NiIn3 (Pnma)
functional: r2SCAN
width of the hyperbolic frequency range: 0.00 eV
average interband ε₂ between 800 and 2500 nm: 56

CaYCo2Si4 (Amm2)
functional: r2SCAN
width of the hyperbolic frequency range: 0.00 eV
average interband ε₂ between 800 and 2500 nm: 25

SrRhPtSn₂ (P4/nmm)
functional: r2SCAN
width of the hyperbolic frequency range: 0.00 eV
average interband ε₂ between 800 and 2500 nm: 38

HfAg₄ (I4/m)
functional: r2SCAN
width of the hyperbolic frequency range: 0.00 eV
average interband ε₂ between 800 and 2500 nm: 30